Simulation summary

Within r²SCAN ΔSCF on r²SCAN+rVV10 geometries, a surface Cu atom (bonded to 9 Cu, and to Si of the adsorbate; level with the adsorbate-free surface's top heavy atom; Cu-Cu 2.49 to 2.56 Å, Cu-adsorbate Si 2.33 Å) beside reacted SiH3(NiPr2) (split into C6H16NSi (on Cu) and H (on Cu)) on bare Cu(111) (coverage 1.14 per nm²) (remark: its lab check passed, but had no case like this; other products may be lower) is found to have a Cu 2p3/2 binding energy (referenced to the Fermi level, calibrated to one measured line) of 933.06 eV, a Cu 2p3/2 chemical shift referenced to the substrate's own Cu 2p3/2 line of 0.26 eV, an initial-state contribution to the Cu 2p3/2 core-level shift relative to the substrate peak of 0.34 eV and a relaxation contribution to the Cu 2p3/2 chemical shift with respect to the substrate peak of -0.08 eV.